First-principles data

| Compound | Symmetry | Functional | Result |
|---|---|---|---|
| Zr6NbAu | I4/mmm | r2SCAN meta-GGA | ε_2^inter(0.5 eV) 116; ε_2^inter(0.75 eV) 82; ε_2^inter(1 eV) 44; ε_2^inter(1.25 eV) 35; ε_2^inter(1.5 eV) 30; ε_2^inter(2 eV) 27 |
| Ti4Rh4Pt5 | I4/m | r2SCAN meta-GGA | worst-axis ρ_0λ 20.9 ×10⁻¹⁶ Ω m² |
| monoclinic K2Fe3(P2O7)2·2H2O | #14 | r2SCAN+U shifted to the HSE06 gap | long-wavelength refractive index 1.62; optical permittivity ε_opt 2.61; optical constant n at 589 nm 1.63; zero-frequency electronic birefringence Δn(0) 0.013; optical anisotropy Δn (589 nm) 0.013; Abbe number (ν_d) 62 |
| Y3ScSb2 | Immm | r2SCAN+rVV10 | bare intraband plasma frequency ħω_p 2.87 eV; minimum unscreened plasma energy over polarizations 2.19 eV; energy of the lowest-lying plasmon 14.44 eV; solar-weighted absorptance of an optically thick sample 57 %; T_vis of a 10 nm film 44 %; bandwidth of hyperbolic dispersion 0.00 eV |